DFT results

compound & system & method & minimum P–Ga bond length [Å] & largest bond length d(P–Ga) [Å] \\
\hline
bare GaP(110) & surface P atom (bonded to 3 Ga; level with the surface's top heavy atom; one of 6 alike) & r²SCAN+rVV10 & 2.31 & 2.37 \\